ZnSnO3 (zinc tin trioxide) [No. 12], uniaxially strained by +2% along [010] by PBE => effective mass of electrons 0.16 m0
rutile-type zirconium oxide [No. 136] by PBEsol (remark: doubtful) => effective mass of electrons 0.78 m0
h-boron nitride, uniaxially strained by -0.8% along [11-20] by GFN1-xTB (tight binding) => effective mass of electrons 0.71 m0
Ti2GeO6 [No. 5] by vdW-DF2 => effective mass of electrons 1.75 m0
SrSi6N8 [No. 44], +3% [001]/[100] shear strain by PBEsol (remark: doubtful: the result may have an error that comes from the set-up or the analysis) => effective mass of electrons 1.59 m0
ordered Mg0.5Zn0.5O [No. 156], (0001) plane strained biaxially by +2%, remaining dimensions unchanged by LDA => effective mass of electrons 0.27 m0
ZrSi2O6 [No. 5], uniaxially strained by -2% along [100] by RPBE (remark: doubtful) => effective mass of electrons 3.88 m0
CdZnSn2O6 [R3] by PBEsol => effective mass of electrons 0.17 m0
WMoTe4 [P-3m1] by rev-vdW-DF2 => effective mass of electrons 0.49 m0
InB2AlN4 [P3m1] by PBEsol => effective mass of electrons 0.48 m0
ordered Zr0.75Ti0.25Se2 [No. 25] by LDA (remark: doubtful: the gap is so narrow that the bands may be inverted) => effective mass of electrons 1.17 m0
YScInN3 [No. 156] by revPBE => effective mass of electrons 0.46 m0